## carbon on the oxygen site with added hydrogen near the interface of a-HfO2 on a-InGa3Zn2O8, 1.9 Å from interface 1 on the amorphous InGa3Zn2O8 side
DFT-r2SCAN results
remark: one site in one model; one charge is only metastable; the passivant doesn't stay bonded at the defect; includes a wider rearrangement of the stack; a lower state of another sort isn't counted; its depth differs with its charge; the same calculation in HSE06 missed its lab check
E_t − E_v (+3/+2), a-InGa3Zn2O8: 3.31 eV

## an In vacancy near the interface of Al2O3 on In0.5Ga0.5As(110), 7.0 Å into the In0.5Ga0.5As from interface 2, the lower (110) face of In0.5Ga0.5As against Al2O3, at a site bonded to 4 As
DFT-HSE06 results
remark: one site in one model; this method missed its lab check
one third of the trace of the 75As hyperfine tensor A, atom with the most spin, charge state -2: 314.5 MHz